First-principles data

InGa2P3 in No. 156, -3.6% biaxial strain in the (11-20) plane by PBE => energy relative to the unstrained structure 28.73 meV/atom, avg. in-plane stress (+ = tension) -5.771 GPa
SiGe in No. 8, +4.5% shear strain between [010] and [001] by GFN1-xTB (tight binding) => energy relative to the unstrained structure 5.205 meV/atom, shear stress τ 1.598 GPa
HfSiO4 in No. 216, -1.5% biaxial strain in the (001) plane by PBEsol => energy relative to the unstrained structure 2.198 meV/atom, avg. in-plane stress (+ = tension) -1.023 GPa
K2PdC2 in No. 164, -1.5% biaxial strain in the (10-10) plane by r2SCAN => energy relative to the unstrained structure 5.456 meV/atom, avg. in-plane stress (+ = tension) -2.363 GPa
Fe4Ni in Fmmm, +2% biaxial strain in the (001) plane, other dimensions held by EAM (force field) => energy relative to the unstrained structure 10.54 meV/atom, avg. in-plane stress (+ = tension) 6.913 GPa
K2NiF4-type Ca2SiO4 in I4/mmm, +2% biaxial strain in the (110) plane, other dimensions held by vdW-DF-cx => energy relative to the unstrained structure 10.73 meV/atom, avg. in-plane stress (+ = tension) 7.557 GPa
GaBP2 in P3m1, +2% biaxial strain in the (0001) plane by PBEsol => energy relative to the unstrained structure 9.616 meV/atom, avg. in-plane stress (+ = tension) 4.767 GPa
GeSi2N4 in P21/m, -1% uniaxial strain along [010] by PET-OMat-S (machine-learned potential) => energy relative to the unstrained structure 1.403 meV/atom, uniaxial stress (tension positive) -4.187 GPa
Hg5SSe4 in R3m, +2% uniaxial strain along [0001], other dimensions held by PET-MAD-S 1.6 (machine-learned potential) => energy relative to the unstrained structure 2.732 meV/atom, uniaxial stress (tension positive) 1.496 GPa
Mg2ZnO3 in P-3m1, +1% uniaxial strain along [0001] by rigid-ion Morse (force field) => energy relative to the unstrained structure 0.804 meV/atom, uniaxial stress (tension positive) 2.766 GPa
GaB5As6 in No. 25, -2% uniaxial strain along [001] by PBEsol => energy relative to the unstrained structure 3.877 meV/atom, uniaxial stress (tension positive) -3.922 GPa
Sb2Se2Te, atomically thin sheet, +3% biaxial strain in its plane by LAK => energy relative to the unstrained structure 14.04 meV/atom, average in-plane stress (tensile positive) 2.319 N/m
Ge3SiO8 in No. 65, +1% biaxial strain in the (001) plane by PBEsol => energy relative to the unstrained structure 2.018 meV/atom, avg. in-plane stress (+ = tension) 3.771 GPa
high-temperature clinoenstatite (MgSiO3), -0.5% uniaxial strain along [100] by rigid-ion Morse (force field) => energy relative to the unstrained structure 0.113 meV/atom, uniaxial stress (tension positive) -0.693 GPa
Cu6FeGeS8 in No. 216, -2.4% biaxial strain in the (001) plane by PET-OMat-S (machine-learned potential) => energy relative to the unstrained structure 4.654 meV/atom, avg. in-plane stress (+ = tension) -1.714 GPa
2H-ZnS, -2.4% biaxial strain in the (0001) plane by Stillinger-Weber (force field) => energy relative to the unstrained structure 10.12 meV/atom, avg. in-plane stress (+ = tension) -4.060 GPa